the reaction TiI4(g) + 2 SiHCl3(g) + 2 H2(g) → TiSi(s) + SiCl4(g) + 2 HCl(g) + 4 HI(g)
functional: r2SCAN+rVV10//rev-vdW-DF2
remark: this method missed its lab check, putting depositions too far uphill
electronic energy of reaction: 4.69 eV
ΔrG at 200 °C, pi = 1 bar for every gas: 3.36 eV
ΔrG at 300 °C, pi = 1 bar for every gas: 3.11 eV
ΔrG at 400 °C, pi = 1 bar for every gas: 2.86 eV

wurtzite indium nitride, Ta dopant on an In site, in the q = +2 charge state
functional: r2SCAN
off-center displacement of Ta: 0.00 angstrom

amorphous In-Ga-Zn-O (In:Ga:Zn = 1:1:2), metal with a share of the trapped electrons at interstitial H (charge -1; with two electrons trapped on metals)
functional: r2SCAN ΔSCF
remark: not checked against measurements; a learned potential made the glass; most sites may ionize in a larger cell; some sites aren't minima in HSE06; most sites include a lasting rearrangement of the glass; most sites are probably less stable than at charge +1
site-to-site variation (1σ) in the In 3d core-level shift across the 29 sites where the atom in question is In: 0.31 eV

Ru(0001) with no preadsorbed species, band of the antisymmetric C-H stretch of CH3 bonded to three Ru (2 modes per cell) at the reacting site after the step OMe* → O* + CH3* (earlier: OMe is adsorbed alone), cell area 1.0 nm²
functional: r2SCAN+rVV10
remark: not checked against measurements; the product may have lower forms
out-of-plane IR intensity per cell: 0.0 km/mol

OSG (SiCOH) with a Si-CH2-Si to Si-O-Si ratio of 1:3 (Si32C16O48H32 cell), reaction Si-O + CH3OH → Si-OCH3 + H-O of one molecule with one Si-O bond, for one 1.63 Å Si–O bond chosen for its low-energy transition state, attacked Si coordinated by 4 O, leaving O by 2 Si, Si–O–Si angle 134°
functional: r2SCAN+rVV10
remark: the glass is a bond-switching model
ΔZPE of the pre-reaction complex (vs. free molecule + bare glass): 0.05 eV
zero-point correction to ETS, with the free gas and the empty glass as reference: -0.03 eV
zero-point vibrational energy correction to the reaction energy (isolated molecule and bare glass as reactants): 0.05 eV

protonolysis reaction Al(CH3)Cl2(g) + HCl(g) → AlCl3(g) + CH4(g)
functional: ωB97M-V//ωB97X-D3(BJ)
ΔHr(T = 298 K): -137.2 kJ/mol
reaction Gibbs energy ΔrG at 100 °C and 1 bar: -128.6 kJ/mol
reaction Gibbs energy ΔrG at 200 °C and 1 bar: -126.3 kJ/mol
reaction Gibbs energy ΔrG at 300 °C and 1 bar: -123.9 kJ/mol
reaction Gibbs energy ΔrG at 400 °C and 1 bar: -121.4 kJ/mol

argutite (germania), Al dopant on a Ge site, overall spin moment 1 μB when the defect charge is 0, 0 μB when it is -1
functional: HISS + one-dimensional multiphonon theory with HSE06 coupling
remark: from an extrapolated curve; near or past the s-wave limit, so it only shows fast capture; such values missed their lab check badly, and real capture can be far faster
direct MPE hole capture cross section at room temperature (initial charge -1): 4.7e-13 cm²

(Me3Si)2NH on the clean Ti(0001) surface, coverage 0.84 per nm², reacted: split into Si2C6H12N (on Ti) and 7 × H (on Ti), 6 C-H and 1 N-H bonds opened
functional: rev-vdW-DF2
remark: the same calculation in r2SCAN+rVV10 missed its lab check; the program warned about an electronic state; other products may be lower
reactive adsorption energy E_ads vs. gas-phase adsorbate (more negative = stronger binding): -7.84 eV

amorphous In-Ga-Zn-O (In:Ga:Zn = 1:4:1), O atom (bonded to 2 In and 1 Ga; to 2 In, 1 Ga and 1 Zn without the defect; 2.20 Å from the defect) at interstitial H (charge -1; as a hydroxyl; nearest metals Zn at 2.3 Å, Ga at 2.3 Å, In at 2.5 Å, Ga at 2.8 Å and Ga at 3.0 Å)
functional: r2SCAN
remark: not checked against measurements; a learned potential made the glass; metals trap two of the electrons, and in HSE06 such forms are almost never as stable as charge +1; without the cell's charged background, about 0.2 eV higher per unit of positive charge; with the core hole its sign may differ
initial-state O 1s core-level shift (CLS) from the mean O binding energy in the defect-free film: -0.23 eV
initial-state oxygen 1s core-electron binding energy minus that of the same atom without the defect: -0.48 eV

SiO2 glass of ordinary density modelled by the bond-switching method, one HF molecule, deepest energy well in a single cell, centered 2.63 Å from the closest atom of the undisturbed matrix, with a closest contact of 1.70 Å between H and O
functional: rev-vdW-DF2 on r2SCAN+rVV10 geometries
remark: not checked against measurements; the glass is a bond-switching model
incorporation energy E_inc (free-gas reference, negative means bound): -0.50 eV

indium zinc oxide (amorphous, 5 In per 1 Zn), O atom (bonded to 4 In; 3.86 Å from the defect) at interstitial H (charge -1; as H on metal; nearest metals In at 1.7 Å, In at 1.8 Å, In at 2.7 Å, Zn at 3.4 Å and Zn at 3.6 Å)
functional: r2SCAN
remark: not checked against measurements; a learned potential made the glass; usually not the lowest form at this charge; without the cell's charged background, about 0.2 eV higher per unit of positive charge; with the core hole its sign may differ
initial-state O 1s core-level shift (CLS) from the mean O binding energy in the defect-free film: -0.18 eV
initial-state oxygen 1s core-electron binding energy minus that of the same atom without the defect: -0.31 eV

MgZn3Se4 [P-43m], Ge on Zn's site, an ordered alloy
functional: r2SCAN with HSE06 band edges
zero-phonon line for hole capture in charge state 0: 1.35 eV
relaxation energy for hole capture in charge state 0: 0.41 eV
average phonon energy for hole capture in charge state 0: 21 meV
lower bound on the Huang–Rhys factor S for hole capture in charge state 0: 19.5
classical barrier ΔEb for non-radiative hole capture in the 0 charge state: 0.54 eV
FWHM at room temperature of the luminescence from hole capture by a centre of charge 0: 0.35 eV